Computed values

According to HSE06+D3(BJ), an O vacancy with added H near the interface of amorphous HfO2 on monolayer WS2 (1.1 Å into the amorphous HfO2 from interface 1) (remark: one site in one model; the defect moves or rebonds away from this site; a lower structure may be missing; not checked against measurements) has a binding energy (positive if bound) relative to interstitial H 5.6 Å into the amorphous HfO2 (Fermi level at the CBM of monolayer WS2) of -0.01 eV.